With PBEsol, we obtain for a (11-20)-oriented CaSiGe surface [R3m, rhombohedral] (5.8 Å thick) a surface energy per unit area of 0.94 J/m².
Calculations on a (100)-oriented KNa2AsO4 surface [I-42m, tetragonal] (8.6 Å thick) with LDA (remark: doubtful: it includes the strain energy of another functional's geometry) yield a surface energy per unit area of 0.73 J/m².
Calculations on the (10-10) face of niobium carbide Nb2C [P-3m1, trigonal] (16.3 Å thick) with PBE yield a surface energy per unit area of 3.04 J/m².
With r²SCAN, we obtain for a (010)-oriented intermetallic PtCu2 surface [P2_1/m, monoclinic] (6.8 Å thick) a surface energy per unit area of 1.91 J/m².